Simulation summary

| Formula | Symmetry | System | Theory | Remark | Work function [eV] |
|---|---|---|---|---|---|
| Nb2HfSi2 | #127 | (1 0 0) face, 13.6 Å thick film | r²SCAN | - | 4.10 |
| Zn5PtY6 | #65 | (0 1 0) face, 7.4 Å thick film | HSE12s | - | 3.65 |
| In5TiSc4 | #123 | (1 0 1) face, 9.3 Å thick film | SOGGA | doubtful | 3.57 |
| InPd2 | #62 | (0 0 1) face, 8.2 Å thick film | HSE12s | - | 4.28 |
| W2TaS6 | #8 | nanosheet, 2L | HSE06+D3(BJ) | - | 5.95 |
| SnRu5Ti4 | #123 | (1 1 0) face, 4.3 Å thick film | r²SCAN | - | 4.54 |
| AgTiZr | #129 | (1 0 0) face, 10.4 Å thick film | GGA-PBEsol | - | 3.61 |
| CuRh3Ti2 | #164 | (10-10) face, 7.4 Å thick film | SOGGA | - | 4.12 |
| TiW3 | R-3m | (0001) surface, 5.5 Å film | GGA-PBEsol | - | 4.01 |
| SnK2RbSb3 | #8 | (0 1 0) face, 10.8 Å thick film | LDA | - | 3.26 |
| NbSiSb | #129 | (1 0 0) face, 5.4 Å thick film | HSE | - | 4.43 |
| Cu5Zn2Al | I4/mmm | (100) surface, 5.6 Å film | HSE | - | 4.36 |
| W2VCN2 | #187 | (11-20) face, 4.3 Å thick film | HSE | - | 4.33 |
| Al5Ni2Nb | #139 | (1 0 0) face, 9.8 Å thick film | HSE | - | 4.50 |
| Cu4Mo | #139 | (1 1 0) face, 7.2 Å thick film | r²SCAN+SOC | - | 4.41 |
| Ru4CoAl5 | P4/mmm | (110) surface, 4.2 Å film | GGA-PBEsol | - | 4.75 |
| PdNb3 | - | slab model of the (010) surface, t_film ≈ 9 Å, surface ∥ parent {110}_cubic, outermost Nb → V | r²SCAN | doubtful | 4.03 |
| OsScGe | #189 | (10-10) face, 6.0 Å thick film | GGA-PBEsol | - | 4.01 |
| Al2MnCr | - | slab model of the (110) surface, roughly 10 Å in thickness, outermost Al sites occupied by Ga | GGA-PBEsol | doubtful | 4.58 |
| Al2Co3Ti | #65 | (0 1 0) face, 12.2 Å thick film | GGA-PBEsol | - | 4.65 |
| Ga4Mn3 | #166 | (10-11) face, 3.5 Å thick film | GGA-PBEsol | - | 4.07 |
| GdScSb | P4/nmm | (100) surface, 8.6 Å film | GGA-PBEsol | - | 3.41 |
| NbSn2 | I4/mcm | (100) surface, 10.3 Å film | r²SCAN | - | 4.61 |
| In2Ga2PSb3 | R-3m | (11-20) surface, 9.9 Å film | GGA-PBEsol | - | 4.36 |